Calculated properties

Q: What does r2SCAN+rVV10 with HSE06 band edges give for a Co(0001) [P6_3/mmc]/InN(0001)A [P6_3mc] Schottky contact (remark: this method failed a lab check: a barrier's change between two metals on one substrate)?
A: The n-SBH is -0.24 eV and the p-SBH is 0.92 eV.

Q: What does r2SCAN+rVV10 with HSE06 band edges give for Fm-3m Rh2P(110) on F-43m GaN(110) (remark: this method failed a lab check: a barrier's change between two metals on one substrate)?
A: The n-SBH is 1.22 eV and the p-SBH is 1.78 eV.

Task: estimate the r2SCAN+rVV10 with HSE06 band edges result for a Ti2AlN(0001) [P6_3/mmc]/SrTa4O11(11-20) [P6_322] Schottky contact (remark: this method failed a lab check: a barrier's change between two metals on one substrate).
Answer: n-SBH 0.64 eV and p-SBH 4.27 eV

Q: What does r2SCAN+rVV10 with HSE06 band edges give for the 1T-TaSe2/single-layer HfSe2 junction (remark: this method failed a lab check: a barrier's change between two contacts, against spectra)?
A: The n-SBH is 0.321 eV and the p-SBH is 0.815 eV.

Q: What does r2SCAN with HSE06 band edges give for a TiSi/Si(001) stack, with Be segregation (remark: this method failed its lab check)?
A: The n-SBH is 0.52 eV and the p-SBH is 0.60 eV.

Task: estimate the r2SCAN with HSE06 band edges result for a NiSb/Ga2AsP(001) stack (remark: this method failed a lab check: a barrier's change between two contacts on one III–V crystal; this method failed a lab check: a barrier's change between two nitrides or other such compounds on Si or Ge).
Answer: n-SBH 1.18 eV and p-SBH 0.63 eV

Task: estimate the r2SCAN+rVV10 with HSE06 band edges result for RuAl(110) on top of BaO(001) (rock salt type).
Answer: n-SBH 1.36 eV

Task: estimate the r2SCAN+rVV10 with HSE06 band edges result for a CuAl2(101) [I4/mcm]/YScO3(001) [Pnma] Schottky contact (remark: this method failed a lab check: a barrier's change between two metals on one substrate).
Answer: n-SBH 2.01 eV and p-SBH 4.29 eV

Q: What does r2SCAN with HSE06 band edges give for a Gd3Si5/c-BN(110) stack (remark: this method failed its lab check; 4f levels left out)?
A: The n-SBH is 2.65 eV and the p-SBH is 3.13 eV.

Q: What does r2SCAN+rVV10 with HSE06 band edges give for Cu(111) on top of CaMoO4(112) (scheelite type)?
A: The n-SBH is 0.63 eV.

Task: estimate the r2SCAN+rVV10 with HSE06 band edges result for a ZrN(100) [Fm-3m]/MgF2(100) [P4_2/mnm] Schottky contact (remark: this method failed a lab check: a barrier's change between two metals on one substrate).
Answer: n-SBH 1.49 eV and p-SBH 8.14 eV

Task: estimate the r2SCAN+rVV10 with HSE06 band edges result for a W2B(101) [I4/mcm]/In2Si2O7(010) [C2/m] Schottky contact (remark: this method failed a lab check: a barrier's change between two metals on one substrate).
Answer: n-SBH 1.09 eV and p-SBH 3.69 eV

Task: estimate the r2SCAN+rVV10 with HSE06 band edges result for C2/m NbAs2(20-1) on R-3m RbNdSe2(10-11) (remark: this method failed a lab check: a barrier's change between two metals on one substrate; 4f levels left out).
Answer: n-SBH 1.29 eV and p-SBH 1.22 eV

Q: What does r2SCAN+rVV10 with HSE06 band edges give for a MoO2(010) [P2_1/c]/Ca3VN3(010) [Cmcm] Schottky contact (remark: this method failed a lab check: a barrier's change between two metals on one substrate)?
A: The n-SBH is 1.44 eV and the p-SBH is 0.47 eV.

Task: estimate the r2SCAN with hybrid band edges result for amorphous Si0.7Ga0.3O1.85 on GaN (remark: a learned potential made the glass; this method failed a lab check: barrier for electrons).
Answer: conduction-edge offset (Si0.7Ga0.3O1.85 relative to GaN) 2.946 eV

Task: estimate the r2SCAN with HSE06 band edges result for a Ta5Si3/GaN(000-1) stack (remark: this method failed its lab check).
Answer: n-SBH 0.63 eV and p-SBH 2.52 eV

Q: What does r2SCAN with HSE06 band edges give for an YH2/6H-SiC(0001) stack (remark: this method failed its lab check)?
A: The n-SBH is 0.76 eV and the p-SBH is 2.15 eV.

Task: estimate the r2SCAN with hybrid band edges result for the GaN/Hf0.8Ba0.2O1.8 interface (remark: a learned potential made the glass; this method failed a lab check: barrier for electrons).
Answer: conduction-edge offset (Hf0.8Ba0.2O1.8 relative to GaN) 1.946 eV

Task: estimate the r2SCAN+rVV10 with HSE06 band edges result for a TaO2(110) [P4_2/mnm]/GeO2(100) [P4_2/mnm] Schottky contact (remark: this method failed a lab check: a barrier's change between two metals on one substrate).
Answer: n-SBH -0.51 eV and p-SBH 4.26 eV

Q: What does r2SCAN with HSE06 band edges give for a ScCo/InP(110) stack (remark: this method failed its lab check)?
A: The n-SBH is 0.15 eV and the p-SBH is 1.18 eV.

Task: estimate the r2SCAN+rVV10 with HSE06 band edges result for a TiGe2(111) [Fddd]/AlInAs2(100) [P-4m2] [zincblende (110)] Schottky contact (remark: this method failed a lab check: a barrier's change between two metals on one substrate).
Answer: n-SBH 0.48 eV and p-SBH 0.91 eV

Task: estimate the r2SCAN+rVV10 with HSE06 band edges result for Cd(0001) on HfSiO4(101) (zircon structure).
Answer: n-SBH 3.13 eV

Task: estimate the r2SCAN+rVV10 with HSE06 band edges result for a NbPd3(001) [I4/mmm]/NbRuSb(100) [F-43m] Schottky contact (remark: this method failed a lab check: a barrier's change between two metals on one substrate).
Answer: n-SBH 0.36 eV and p-SBH 0.63 eV

In experiments on Fe on C (diamond), the Schottky barrier for holes is 0.54 eV ((001) face, hydrogen-terminated surface, I-V).
Task: estimate the r2SCAN with HSE06 band edges result for Fe on diamond(001) (remark: this method failed its lab check).
Answer: n-SBH 4.03 eV and p-SBH 1.26 eV